[PBEsol] Mg2 O3 Zn1 [P-3m1], neutral antisite zinc on the magnesium sublattice, 24-atom simulation cell: average displacement of first-nearest-neighbor atoms away from the defect site = 0.024 Å, largest atomic shift in the host crystal = 0.028 Å